Calculated properties

Q: What does r²SCAN on r²SCAN+rVV10 geometries give for a surface Ir atom (bonded to H and 9 Ir; level with the adsorbate-free surface's top heavy atom; one of 3 alike) beside the adsorbed product of the step SiHMe3 → SiMe3* + H* on pristine Ir(111) (coverage 0.98 per nm²) (remark: the product may have lower forms)?
A: The initial-state Bader charge of Ir (no core hole) is -0.02 e and the Bader atomic charge q(Ir) in the core-hole final state, hole charge counted is -0.17 e.